compound & space group & case & method & result \\
\hline
MnPdSr3O6 & R-3c & - & PBE+U & largest spin moment on one atom 4.580 μB \\
AgNa5F6 & P2/m & uniaxial strain ε = +2.4% along [100] & PBE & longest distance from Ag to its first shell of neighbours 2.507 Å; mean transverse strain -0.677 % \\